1. CeLaSiCl2 (P3m1): r2SCAN+rVV10 in-plane (ab) electron effective mass 0.36 m_0, electron m* (∥ c) 0.73 m_0
2. K<sub>3</sub>LiRhO<sub>4</sub> (C2/c): r2SCAN meta-GGA m<sub>e</sub>*[010] 23 m_0
3. In2WO6 (P42/mnm): r2SCAN meta-GGA in-plane (ab) electron effective mass 0.98 m_0, electron m* (∥ c) 0.39 m_0
4. silver indium sulfide (Pna2<sub>1</sub>): r2SCAN meta-GGA electron m* (∥ c) 0.14 m_0, a-axis electron effective mass 0.15 m_0, m<sub>e</sub>*[010] 0.16 m_0
5. LaYO3 (Ibca): r2SCAN meta-GGA electron m* (∥ c) 0.63 m_0, a-axis electron effective mass 0.64 m_0, m<sub>e</sub>*[010] 0.65 m_0
6. calcium titanate (R-3): r2SCAN meta-GGA in-plane (ab) electron effective mass 3.0 m_0, electron m* (∥ c) 11 m_0
7. AuSe2Br6 (P-1): r2SCAN+rVV10 m<sub>e</sub>* (9° from [001]) 0.39 m_0, effective electron mass at 27° to the [110] direction 1.8 m_0, effective electron mass at 23° to the [1−10] direction 5.5 m_0
8. Li2FeSiO4 (Pmn21): r2SCAN+U electron m* (∥ c) 0.62 m_0, m<sub>e</sub>*[010] 0.65 m_0, a-axis electron effective mass 0.93 m_0
9. SrPbU<sub>2</sub>O<sub>8</sub> (R-3m): r2SCAN meta-GGA in-plane (ab) electron effective mass 2.8 m_0
10. gold(I) fluoride (I4<sub>1</sub>/amd): r2SCAN meta-GGA in-plane (ab) electron effective mass 1.6 m_0, electron m* (∥ c) 1.3 m_0
11. Hf<sub>2</sub>ON<sub>2</sub> (P2/c): r2SCAN meta-GGA effective electron mass at 20° to the [101] direction 1.2 m_0, m<sub>e</sub>*[010] 1.2 m_0, effective electron mass at 2° to the [10−1] direction 1.8 m_0
12. zirconium selenite (P2<sub>1</sub>/c): r2SCAN meta-GGA m<sub>e</sub>*[010] 0.84 m_0, m<sub>e</sub>* at 8° from the (100) plane normal 0.99 m_0, m<sub>e</sub>* (8° from [001]) 2.1 m_0
13. C9H10AgClN6O4 (P-1): r2SCAN+rVV10 effective electron mass at 15° to the [110] direction 4.5 m_0, effective electron mass at 15° to the [1−10] direction 8.8 m_0
14. Cs2CaZn2O4 (C2/m): r2SCAN meta-GGA m<sub>e</sub>* at 15° from the (100) plane normal 0.36 m_0, m<sub>e</sub>*[010] 0.37 m_0, m<sub>e</sub>* (15° from [001]) 0.44 m_0
15. K<sub>2</sub>H<sub>2</sub>P<sub>2</sub>O<sub>6</sub>·2H<sub>2</sub>O (P2<sub>1</sub>/c): r2SCAN meta-GGA effective electron mass at 15° to the [10−1] direction 0.81 m_0, m<sub>e</sub>*[010] 0.96 m_0, effective electron mass at 25° to the [101] direction 1.5 m_0
16. BaCdAs<sub>2</sub>O<sub>7</sub> (P-1): r2SCAN meta-GGA conduction-band effective mass at 5° from the a axis 0.36 m_0, conduction-band effective mass 10° off the ac-plane normal 0.44 m_0, m<sub>e</sub>* (8° from [001]) 0.47 m_0
17. CH<sub>3</sub>ClN<sub>4</sub>O<sub>4</sub> (P2<sub>1</sub>/c): r2SCAN+rVV10 a-axis electron effective mass 12 m_0, m<sub>e</sub>*[010] 25 m_0
18. Ca2P2O7 (C2/m): r2SCAN meta-GGA effective electron mass m*<sub>e</sub> (∥ [10−1]) 0.50 m_0, m<sub>e</sub>*[010] 0.55 m_0, effective electron mass at 23° to the [101] direction 0.59 m_0
19. RbLiTlF<sub>5</sub> (C2/c): r2SCAN meta-GGA m<sub>e</sub>* (5° from [001]) 0.76 m_0, m<sub>e</sub>* at 5° from the (100) plane normal 1.0 m_0, m<sub>e</sub>*[010] 1.1 m_0
20. AcMgGeCl (R-3m): r2SCAN+rVV10 in-plane (ab) electron effective mass 0.51 m_0, electron m* (∥ c) 2.8 m_0
21. AcS2 (P21/c): r2SCAN+rVV10 m<sub>e</sub>* (3° from [001]) 0.34 m_0, m<sub>e</sub>*[010] 0.36 m_0, m<sub>e</sub>* at 3° from the (100) plane normal 0.58 m_0
22. C<sub>14</sub>H<sub>16</sub>Cl<sub>2</sub>N<sub>4</sub>O<sub>4</sub> (C2/c): r2SCAN+rVV10 m<sub>e</sub>*[010] 2.8 m_0, a-axis electron effective mass 9.8 m_0
23. Sr2ZnH6 (P-3m1): r2SCAN meta-GGA in-plane (ab) electron effective mass 0.31 m_0, electron m* (∥ c) 0.70 m_0
24. PdTeO4 (P21/c): r2SCAN meta-GGA effective electron mass at 12° to the [10−1] direction 0.46 m_0, effective electron mass at 11° to the [101] direction 0.78 m_0, m<sub>e</sub>*[010] 0.93 m_0
25. Sr<sub>2</sub>ScAlO<sub>5</sub> (Ima2): r2SCAN meta-GGA a-axis electron effective mass 0.48 m_0, m<sub>e</sub>*[010] 0.61 m_0, electron m* (∥ c) 0.64 m_0
26. Tl2Pd3(P2O7)2 (Imma): r2SCAN meta-GGA a-axis electron effective mass 1.0 m_0, m<sub>e</sub>*[010] 1.8 m_0, electron m* (∥ c) 16 m_0
27. AlGeSe<sub>3</sub> (P-31m): r2SCAN+rVV10 in-plane (ab) electron effective mass 0.14 m_0, electron m* (∥ c) 0.38 m_0
28. GaGeI (Cmcm): r2SCAN+rVV10 a-axis electron effective mass 0.11 m_0, electron m* (∥ c) 0.44 m_0, m<sub>e</sub>*[010] 0.45 m_0
29. PuTa<sub>3</sub>O<sub>10</sub> (Fddd): r2SCAN meta-GGA electron m* (∥ c) 4.3 m_0, a-axis electron effective mass 19 m_0
30. Na<sub>6</sub>AuF<sub>12</sub> (P-1): r2SCAN meta-GGA effective electron mass along a direction 2° from [010] 6.9 m_0
31. Fr2OsO2F4 (C2/m): r2SCAN meta-GGA m<sub>e</sub>*[010] 2.5 m_0, effective electron mass at 18° to the ab-plane normal 18 m_0, conduction-band effective mass at 18° from the a axis 28 m_0
32. potassium fluoroselenite (P2<sub>1</sub>/m): r2SCAN meta-GGA a-axis electron effective mass 0.42 m_0, m<sub>e</sub>*[010] 6.2 m_0